| crystal | space group | method | G_Hill [GPa] | Young's modulus E in the Hill approximation [GPa] | elastic constant C11 [GPa] | elastic constant C12 [GPa] | elastic constant C44 [GPa] | Hill-averaged Poisson ratio |
|---|---|---|---|---|---|---|---|---|
| B2 NiGa | Pm-3m | PET-OMat-S (machine-learned potential) | 43.26 | 118.2 | 170.7 | 136.0 | 78.37 | 0.366 |